Computed values

When RhCo(10-10) in P-3m1 (9.0 Å film) is calculated with PBEsol, the workfunction is 4.8 eV. We ran HSE06 on Ba2PtCu(11-20) in R3m (4.4 Å film) and found that its workfunction is 2.5 eV.